With DFT (r2SCAN), we obtain for a substitutional Re impurity in cubic Al (#225) an Ω_rel (supercell size: 216 sites) of -6.5 Å3 and a shortest defect–Al distance of 2.75 Å. Calculations on the reaction O-H* + SiMe2(C2H4CF3)(NMe2) → O-SiMe2(C2H4CF3)* + HNMe2 (SiMe2(C2H4CF3)(NMe2) = (dimethylamino)dimethyl(3,3,3-trifluoropropyl)silane) on amorphous SiO2 with 4.1 OH per nm² (1.45 nm² cell, gas at 10 Pa) with transition-state theory on ωB97M-V//r²SCAN+rVV10 (remark: r2SCAN+rVV10 missed its lab check on sticking probabilities; one patch of a glass that a learned potential made; the saddle may be that of another motion; the slab has a lower form) yield an Arrhenius activation energy referenced to the adsorbed state at 250 °C of 0.56 eV, a log10(k/s⁻¹) from the adsorbed state at 250 °C of 6.3, a log10 of the reverse rate constant in s⁻¹ at 250 °C of 0.4 and a base-10 logarithm of the reactive sticking coefficient, 250 °C of -3.2.